Calculated properties

## clean Ir(111), surface Ir atom (bonded to H and 9 Ir, and to Si of the adsorbate; 0.2 Å above the adsorbate-free surface's top heavy atom; one of 3 alike) beside reacted SiH3(NMe2) (split into C2H6NSi (on Ir) and 3 × H (on Ir)), areal coverage of 0.98 per square nanometer
PBEsol ΔSCF on r2SCAN+rVV10 geometries results
remark: its lab check passed, but had no case like this; other products may be lower
iridium 4f7/2 electron binding energy below the Fermi level after calibration against a single experimental peak: 60.73 eV
E_B(Ir 4f7/2) − E_B(substrate Ir 4f7/2): -0.08 eV